First-principles data

BaMgAg2V2O8 (P-3), uniaxial ε_[1-100] = +2.25%, ε_⊥ = 0 by HSE (remark: without LO-TO splitting) => highest phonon wavenumber at q = 0 (without LO–TO splitting) 907 cm^-1
Mg5Zn (R32) by LAK => electronic DOS in a window of about ±0.2 eV centered on the Fermi energy 0.291 states/eV per atom